Computed values

When Na2Te3 [Cmce] is calculated with PBEsol, the reciprocal of the direction-averaged inverse hole effective mass is 0.419 m_0.

We ran PBE on Ba3ZrTi2O9 [Amm2] (-3% uniaxial strain along [100]) (remark: doubtful) and found that its reciprocal of the direction-averaged inverse hole effective mass is 1.605 m_0.